DFT results

With r2SCAN+rVV10, we obtain for Co2TaTe2 (Pnma) a net magnetic moment μ of 0.00 Bohr magnetons per atom.